At the hybrid DFT (HSE06) level, a defect pair of oxygen-site nitrogen and antisite gallium on the zinc sublattice in monoclinic IGZO (space group P2/m, #10) (Ga and Zn ordered in rows, charge +1, spin 1/2, on the O site with 2 Ga and 2 Zn at a mean 2.03 Å, about Cs symmetry, nucleus: Ga with 4 O at 1.87 to 2.17 Å and 1 N at 1.96 Å, 1.96 Å from the atom with the most spin, mean of 2 alike) shows a ⁶⁹Ga quadrupole coupling constant of 13.7 MHz, an EFG asymmetry parameter η of 0.53, a local spin population from Voronoi analysis of -0.008 electrons, a spin-up minus spin-down s occupation in the atom's PAW sphere of -0.006 electrons, a PAW-sphere p spin population of the atom of -0.009 electrons and a Nd↑ − Nd↓ in the atom's PAW sphere of 0.003 electrons.
At the hybrid DFT (HSE06) level, Zn on Ga's site in wurtzite GaN (space group P63mc) (charge 0, spin 1/2, about Cs symmetry, nucleus: Ga with 4 N at 1.93 to 1.96 Å, 4.62 Å from the atom with the most spin, mean of 2 alike) shows a ⁶⁹Ga quadrupole coupling constant of -7.13 MHz, an EFG asymmetry parameter η of 0.42, a local spin population from Voronoi analysis of 0.000 electrons, a spin-up minus spin-down s occupation in the atom's PAW sphere of -0.001 electrons and a Nd↑ − Nd↓ in the atom's PAW sphere of 0.002 electrons.
At the hybrid DFT (HSE06) level, a defect pair of the hydrogen interstitial and oxygen-site nitrogen in β-gallium(III) oxide (charge +1, spin 1/2, on the O site with 3 Ga at a mean 1.87 Å, about C1 symmetry, nucleus: Ga with 4 O at 1.81 to 1.88 Å, 3.4 Å from the atom with the most spin) (remark: this charge is never the stable one) shows a ⁶⁹Ga quadrupole coupling constant of -24.0 MHz, an EFG asymmetry parameter η of 0.85, a local spin population from Voronoi analysis of -0.001 electrons and a PAW-sphere p spin population of the atom of -0.001 electrons.